Simulation summary

Crystal, Case, Method, Remark, Segregation energy from a substitutional site in bulk NiAl (negative if bound) [eV]
Mn substituting for Al at the Σ5 (210)[001] symmetric tilt grain boundary in CsCl-type NiAl, "substituting for Al 3.5 Å from the boundary plane, one solute atom per 0.73 nm²", r²SCAN, not checked against measurements, 0.06